[rVV10] Mo2WS5Te [#8]: directional harmonic mean hole mass ⟨1/m_h*⟩⁻¹ = 0.879 m_0
[LDA] KAlS2 [C2/c]: conduction-band effective mass = 0.32 m_0
[PBEsol] Al2Ga3N4P [#160]: average volume per atom = 12.5 Å^3/atom
[r2SCAN+SOC] Hf6NiGe2 [P-62m], +1% uniaxial strain along [0001]: density of states within about 0.2 eV of the Fermi energy = 0.844 states/eV per atom, strain energy = 0.443 meV per atom, uniaxial tensile stress (negative in compression) = 0.814 GPa
[PBEsol] CdCa4Ba [#123], (001) in-plane biaxial strain of +3%: frequency of the lowest Γ-point optical mode (negative values denote imaginary frequencies) = 40.29 cm⁻¹
[HSE06] rhombohedral BiFeO3 [R3c], -3% biaxial strain in the (0001) plane, other dimensions held: mean nearest-neighbor separation = 1.992 Å, d_max from O to its first coordination shell = 2.432 Å
[r2SCAN] Sr6AsN [#12], uniaxial strain ε = -3% along [100]: density of states within about 0.2 eV of the Fermi energy = 0.757 states/eV per atom, strain energy = 3.683 meV per atom, uniaxial tensile stress (negative in compression) = -0.858 GPa
[r2SCAN] ScAcSeO6 [#149]: ε(0) = 15.3